DFT results

According to GGA-PBE, SrPd2Ga2 in I4/mmm, No. 139 (remark: without LO-TO splitting) has a highest zone-center phonon of 194 cm⁻¹.